HSE gives TaMn4PtC2 (Immm) (remark: doubtful: it relaxed to a cell whose proportions differ from the given one's by over 8%) a total magnetic moment per atom of 1.93 μ_B/atom.
GGA-PBEsol predicts that CaCoNiSn2 (I-4m2) has a Poisson's ratio from the Hill-averaged bulk and shear moduli of 0.379, an isotropic aggregate VP of 4.024 km s⁻¹, a shear sound speed (polycrystalline) of 1.778 km s⁻¹ and a Debye temperature from elastic constants of 221.3 K.
MS-PBEl gives Ag2BiGaSe4 (P-1) (ordered, space group P-1) (remark: doubtful: it includes the strain energy of another functional's geometry) an energy relative to the C2/m ordering of -95.50 meV/atom.
HSE predicts that Ir4Zn3Si (I4/mmm) (remark: without LO-TO splitting) has a maximum zone-center phonon frequency (no LO-TO splitting) of 324 1/cm.
vdW-DF2 predicts that hexagonal WSi2 (uniaxial ε_[1-100] = +1.6%, ε⊥ = 0) has a calculated VBM–CBM gap of 0.00 eV. Experimentally, WSi2 (hexagonal, P6222) has a band gap of 0.4 eV (film, thermal gap from intrinsic region above 800 K, metastable phase, sheet resistivity vs temperature).
r²SCAN gives NbFeAs (P-62m) (remark: not the ground state; doubtful: it relaxed to a cell whose proportions differ from the given one's by over 8%) a lowest q = 0 optical phonon frequency ν_opt (minus sign if imaginary) of 96.29 1/cm.
GGA-PBEsol predicts that Hg2CuTi-type Mn2CoGe ((001) biaxial strain, ε = -1.5%) has a density of electronic states g(E) within roughly 0.2 eV on either side of the Fermi level of 0.805 states/eV per atom, a mean Fermi speed of 1.247 10⁵ m/s, a spin polarization near the Fermi level of 95.35 %, a highest spin magnetic moment among all atomic sites of 2.607 μ_B, a magnetocrystalline anisotropy K per atom (K > 0 for an easy axis) of 0.025 meV/atom and a K_MCA (> 0 for an easy axis) of 0.356 MJ/m³.
PET-MAD-S 1.6+D3(BJ) (machine-learned potential) predicts that C9H6FeO8 (P-1) (external pressure of 1.5 GPa) has a lowest q = 0 optical phonon frequency ν_opt (minus sign if imaginary) of 40.24 1/cm.
r²SCAN gives Cd3ZnSeTe3 (P3m1) a K0 of 45 GPa.
rVV10 predicts that C5H6IN3O2 (P212121) has an effective mass of electrons of 4.56 mₑ.
r²SCAN gives TiFe3In2 (P4/mmm) (remark: doubtful) an atomic volume of 15.7 Å^3/atom.
HSE06+D3(BJ) gives C20H14F4O4 (P-1) (external pressure of 1 GPa) a lowest q = 0 optical phonon frequency ν_opt (minus sign if imaginary) of 36.53 1/cm.
EAM (force field) predicts that Zr5Al3 (I4/mcm) has an atomic volume of 21.5 Å^3/atom.
DFT-LDA gives CsRbO8BrCl (R3m) an E_form of -0.79 eV per atom.
GGA-PBEsol predicts that Pb4MnSe2Te3 (I4mm) ((001) biaxial strain, ε = +1.2%) (remark: not the ground state) has a highest spin magnetic moment among all atomic sites of 4.384 μ_B, a strain energy per atom of 3.137 meV/atom and a mean biaxial stress (tension positive) of 1.382 GPa.
GGA-PBEsol predicts that ZrNb3Pt8 (Immm) has a density of electronic states g(E) within roughly 0.4 eV on either side of the Fermi level of 0.424 states/eV per atom, a modulus of rigidity (Hill average) of 75.89 GPa, an aggregate Young's modulus Y (VRH) of 206.5 GPa, a Poisson's ratio from the Hill-averaged bulk and shear moduli of 0.361, an isotropic aggregate VP of 4.599 km s⁻¹ and a shear sound speed (polycrystalline) of 2.147 km s⁻¹.